DFT results

compound; symmetry; system; method; specific surface energy [J m-2]
BeCd3S2Te2; R3m; (11-20) surface, 4.2 Å film; r2SCAN; 0.25
AlYCO(11-20) slab; P6_3mc, hexagonal; 5.1 Å thick layer; r2SCAN; 1.93